Computed values

compound; system; functional; remark; result
defect complex of an oxygen vacancy and an added sulfur atom near the a-HfO2/a-InGaZn4O7 heterointerface; 0.2 Å into the amorphous HfO2 from interface 1; HISS; "one site in one model; includes a wider rearrangement of the stack; the same calculation in HSE06 missed its lab check"; (+4/0) charge transition level above the a-InGaZn4O7 VBM 2.87 eV
defect complex of an oxygen vacancy and an added nitrogen atom near the a-Al2O3/a-InGaZn4O7 heterointerface; 2.2 Å into the amorphous InGaZn4O7 from interface 1; TASK; "one site in one model; a metastable level in HSE06; the glass itself may hold the carrier; includes a wider rearrangement of the stack; the same calculation in HSE06 missed its lab check"; (+2/+1) charge transition level above the a-InGaZn4O7 VBM 0.22 eV